| Crystal | Space group | Case | Theory | Remark | Result |
|---|---|---|---|---|---|
| YLuCo4Ge4 | Cmmm, orthorhombic | - | LAK | - | electronic density of states near the Fermi level (within about 0.4 eV) 0.477 states/eV per atom |
| ordered AlP0.6As0.4 | I-4m2, tetragonal | - | PBEsol+D3(BJ) | - | calculated Eg (direct) 1.498 eV |
| ordered Ga0.5Al0.5N | R-3m, rhombohedral | at 4.5 gigapascals | GGA-PBEsol | without LO-TO splitting | highest Γ-point phonon frequency 700 cm⁻¹ |
| ZnSiPAs | Cc | - | r²SCAN | - | me* 0.35 m_0 |
| AlBN2 | Pm, monoclinic | -1.5% (100) biaxial strain | r2SCAN+rVV10 | - | cell parameter a 3.122 Å; unit-cell parameter b 2.741 Å; cell length c 4.357 Å; mass per unit volume 2.976 g/cm3; mean nearest-neighbour distance 1.524 Å; shortest N nearest-neighbour distance 1.373 Å |
| LaZnPO | R-3m | - | AM05 | - | me* 0.26 m_0 |
| Ag2CuAl9 | P-3m1, trigonal | - | HSE | - | formation energy from the elements 0.0 eV/atom |
| InCu2Sb | Pmmm, orthorhombic | - | OFR2 | - | electronic density of states near the Fermi level (within about 0.2 eV) 0.394 states/eV per atom; mean carrier speed at the Fermi energy 9.977 10⁵ m/s |
| Na4AuHCl2 | P2/m | - | r2SCAN+D3(BJ)-ATM | without LO-TO splitting | highest Γ-point phonon frequency 532 cm⁻¹ |
| MgPt2Si2 | C2/m, monoclinic | - | PET-OMAD-S (machine-learned potential) | - | volume per atom 16 Å^3/atom |
| ZrSn2S4Se2 | P3m1, trigonal | +3% [11-20] uniaxial strain, lateral dimensions fixed | r2SCAN+D3(BJ) | - | calculated bandgap energy 0.9 eV |
| TaPd | P4/nmm, tetragonal | uniaxial strain ε = +0.8% along [100] | r²SCAN | - | calculated bandgap energy 0.0 eV |
| ordered SrSi0.5Ge0.5N2 | I-4, tetragonal | - | r²SCAN | doubtful | me* 0.34 m_0 |
| Rh3Pt3Au2Zn4 | I4/mmm, tetragonal | - | r²SCAN | - | electronic density of states near the Fermi level (within about 0.4 eV) 0.635 states/eV per atom; maximum zone-centre phonon frequency ω_max of the modelled cell 240.7 cm⁻¹; mixing enthalpy with respect to P4/mmm Pt3AuZn2 and P4/mmm Rh3AuZn2 -14.37 meV per atom |
| CaHfN2 | I4_1/amd, tetragonal | - | GGA-PBEsol | - | volume per atom 13 Å^3/atom |
| SrAgLaIn | P4mm | on the lattice of SrMgLaIn | r²SCAN | doubtful | mean carrier speed at the Fermi energy 3.188 10⁵ m/s |